We ran transition-state theory on rev-vdW-DF2//r2SCAN+rVV10 on the reaction Si(nBu)(OH)3 → Si(nBu)(OH)2* + OH* (Si(nBu)(OH)3 = butyltrihydroxysilane) on clean W(110) surface (supercell area 1.13 nm², p$_{gas}$ = 10 Pa) (remark: this method missed its lab check on sticking probabilities; the adsorbed molecule has a nearly broken bond; the product can fall back, so it assumes a further step that takes 1 s) and found that its base-10 logarithm of the per-site net rate in s⁻¹ at 150 °C, assuming no competing reactions is 4.3, its base-10 logarithm of the per-site net rate in s⁻¹ at 250 °C, assuming no competing reactions is 4.3, its base-10 logarithm of the per-site net rate in s⁻¹ at 350 °C, assuming no competing reactions is 2.8 and its base-10 logarithm of the per-site net rate in s⁻¹ at 450 °C, assuming no competing reactions is 0.2.

When the reaction Mo(cht)(CO)3 → Mo(cht)(CO)2* + CO (Mo(cht)(CO)3 = tricarbonyl(cycloheptatriene)molybdenum) at a full inhibitor layer of (dimethylamino)trimethylsilane (bound by SiMe3(NMe2) + H* → SiC3H9* + C2H7N; 2.8 per nm²) on amorphous SiO$_{2}$ surface with an OH density of 4.1 nm⁻² (supercell area 1.45 nm², p$_{gas}$ = 10 Pa) is calculated with transition-state theory on r2SCAN+rVV10 (remark: not checked against measurements; a spectator ligand has slipped on or left its metal; from a constrained structure, not a true saddle; one patch of a glass that a learned potential made; the slab has a lower form; with estimated vibrations), the base-10 logarithm of the per-site net rate in s⁻¹ at 150 °C, assuming no competing reactions is -31.0, the base-10 logarithm of the per-site net rate in s⁻¹ at 250 °C, assuming no competing reactions is -25.4 and the base-10 logarithm of the per-site net rate in s⁻¹ at 350 °C, assuming no competing reactions is -21.5.

We ran transition-state theory on ωB97M-V//r2SCAN+rVV10 on the reaction MoOF5* + H2 → MoHOF4* + HF on amorphous Al2O3 with 7.2 OH per nm², carrying the product of MoF6 → MoF5* + F* (with one of the surface's O pulled off it and onto the Mo in the product's settled form, so that the unit has no bond to the surface) (supercell area 1.11 nm², p$_{gas}$ = 10 Pa) (remark: not checked against measurements; one patch of a glass that a learned potential made; the precursor's own reaction is doubtful; the slab has a lower form) and found that its base-10 logarithm of the per-site net rate in s⁻¹ at 150 °C, assuming no competing reactions is -17.6, its base-10 logarithm of the per-site net rate in s⁻¹ at 250 °C, assuming no competing reactions is -13.8, its base-10 logarithm of the per-site net rate in s⁻¹ at 350 °C, assuming no competing reactions is -11.2 and its base-10 logarithm of the per-site net rate in s⁻¹ at 450 °C, assuming no competing reactions is -9.3.

We ran transition-state theory on optB88-vdW//r2SCAN+rVV10 on the reaction [C5H7O2]* + Hf(MeCp)2Me(OMe) → Me* + [C5H7O2]Hf(MeCp)2(OMe)* (Hf(MeCp)2Me(OMe) = methoxo(methyl)bis(methylcyclopentadienyl)hafnium) at a full inhibitor layer of acetylacetone (enol) (bound by Hacac → C5H7O2* + ½ H2; 2.7 per nm²) on bare Cu(111) (1.48 nm² cell, gas at 10 Pa) (remark: not checked against measurements; a product has no bond to the surface, and might desorb; from a constrained structure, not a true saddle; the true top may be higher; with estimated vibrations) and found that its base-10 logarithm of the per-site net rate in s⁻¹ at 150 °C, assuming no competing reactions is -5.0, its base-10 logarithm of the per-site net rate in s⁻¹ at 250 °C, assuming no competing reactions is -4.7 and its base-10 logarithm of the per-site net rate in s⁻¹ at 350 °C, assuming no competing reactions is -4.5.

We ran transition-state theory on optB88-vdW//r2SCAN+rVV10 on the reaction C4H10O3P* + H2 → BuPO3H2 + H* at a full inhibitor layer of butylphosphonic acid (bound by BuPO3H2 → PC4H10O3* + ½ H2; 5.7 per nm²) on clean Ru(0001) surface (supercell area 1.57 nm², p$_{gas}$ = 10 Pa) (remark: r2SCAN+rVV10 missed its lab check on layers' densities and losses; includes a rearrangement of the surface; other bonds change too) and found that its base-10 logarithm of the per-site net rate in s⁻¹ at 150 °C, assuming no competing reactions is -7.7, its base-10 logarithm of the per-site net rate in s⁻¹ at 250 °C, assuming no competing reactions is -5.8, its base-10 logarithm of the per-site net rate in s⁻¹ at 350 °C, assuming no competing reactions is -4.6 and its base-10 logarithm of the per-site net rate in s⁻¹ at 450 °C, assuming no competing reactions is -3.7.

When the reaction O-[C5H13O2Si]* + Hf(OtBu)4 → O-Hf(OtBu)3* + [C5H13O2Si]OtBu* (Hf(OtBu)4 = tetrakis(tert-butoxo)hafnium) at a full inhibitor layer of trimethoxy(propyl)silane (bound by Si(nPr)(OMe)3 + H* → SiC5H13O2* + CH4O; 2.5 per nm²), less one molecule per cell, on amorphous HfO$_{2}$ surface with an OH density of 6.7 nm⁻² (supercell area 1.19 nm², p$_{gas}$ = 10 Pa) is calculated with transition-state theory on ωB97M-V//r2SCAN+rVV10 (remark: not checked against measurements; an unconfirmed saddle; crowded by its periodic images; one patch of a glass that a learned potential made; the product can fall back, so it assumes a further step that takes 1 s; with estimated vibrations), the base-10 logarithm of the per-site net rate in s⁻¹ at 150 °C, assuming no competing reactions is -19.8, the base-10 logarithm of the per-site net rate in s⁻¹ at 250 °C, assuming no competing reactions is -20.1 and the base-10 logarithm of the per-site net rate in s⁻¹ at 350 °C, assuming no competing reactions is -20.3.

When the reaction O-H* + Ru(dmbd)(CO)3 → O-Ru(CO)3(dmbd·H)* (Ru(dmbd)(CO)3 = tricarbonyl(2,3-dimethylbutadiene)ruthenium) on β-Si$_{3}$N$_{4}$(0001) with surface group densities of 6.0 nm⁻² (OH) and 6.0 nm⁻² (NH) (supercell area 1.50 nm², p$_{gas}$ = 10 Pa) is calculated with transition-state theory on r2SCAN+rVV10 (remark: this method missed its lab check on sticking probabilities; the product can fall back, so it assumes a further step that takes 1 s; the saddle may be that of another motion; the slab has a lower form), the base-10 logarithm of the per-site net rate in s⁻¹ at 150 °C, assuming no competing reactions is -10.7, the base-10 logarithm of the per-site net rate in s⁻¹ at 250 °C, assuming no competing reactions is -11.5, the base-10 logarithm of the per-site net rate in s⁻¹ at 350 °C, assuming no competing reactions is -12.1 and the base-10 logarithm of the per-site net rate in s⁻¹ at 450 °C, assuming no competing reactions is -12.5.

We ran transition-state theory on r2SCAN+rVV10 on the reaction C3H9Si* + H2 → C3H10Si + H* at a full inhibitor layer of (dimethylamino)trimethylsilane (bound by SiMe3(NMe2) + H* → SiC3H9* + C2H7N; 3.4 per nm²) on amorphous TiO$_{2}$ surface with an OH density of 4.1 nm⁻² (supercell area 1.46 nm², p$_{gas}$ = 10 Pa) (remark: this method missed its lab check on layers' densities and losses; one patch of a glass that a learned potential made; with estimated vibrations) and found that its base-10 logarithm of the per-site net rate in s⁻¹ at 150 °C, assuming no competing reactions is -24.2, its base-10 logarithm of the per-site net rate in s⁻¹ at 250 °C, assuming no competing reactions is -19.1, its base-10 logarithm of the per-site net rate in s⁻¹ at 350 °C, assuming no competing reactions is -15.6 and its base-10 logarithm of the per-site net rate in s⁻¹ at 450 °C, assuming no competing reactions is -13.1.

When the reaction MoO2Cl2 → MoO2Cl2* (between the inhibitors) at a full inhibitor layer of ethanol (bound by EtOH → C2H5O* + ½ H2; 5.9 per nm²) on clean Mo(110) surface (supercell area 1.54 nm², p$_{gas}$ = 10 Pa) is calculated with transition-state theory on rev-vdW-DF2//r2SCAN+rVV10 (remark: not checked against measurements; from a constrained structure, not a true saddle; the adsorbed precursor is ionized, so this holds only at about one per cell; the inhibitors move aside, over an unknown barrier; the top may be a constrained point on the way into the layer; with estimated vibrations), the base-10 logarithm of the per-site net rate in s⁻¹ at 250 °C, assuming no competing reactions is 3.9, the base-10 logarithm of the per-site net rate in s⁻¹ at 400 °C, assuming no competing reactions is 3.2 and the base-10 logarithm of the per-site net rate in s⁻¹ at 550 °C, assuming no competing reactions is 1.7.

We ran transition-state theory on rev-vdW-DF2//r2SCAN+rVV10 on the reaction Si-H* + Mo(NMe2)4 → Si-NMe2* + MoH(NMe2)3 (Mo(NMe2)4 = tetrakis(dimethylamido)molybdenum) on H-terminated Si(100)-(2×1), one H per surface dimer atom (supercell area 1.18 nm², p$_{gas}$ = 10 Pa) (remark: this method missed its lab check on sticking probabilities; an electron probably moves on adsorption; from a constrained structure, not a true saddle; with estimated vibrations) and found that its base-10 logarithm of the per-site net rate in s⁻¹ at 150 °C, assuming no competing reactions is -4.8, its base-10 logarithm of the per-site net rate in s⁻¹ at 250 °C, assuming no competing reactions is -4.1, its base-10 logarithm of the per-site net rate in s⁻¹ at 350 °C, assuming no competing reactions is -3.6 and its base-10 logarithm of the per-site net rate in s⁻¹ at 450 °C, assuming no competing reactions is -3.2.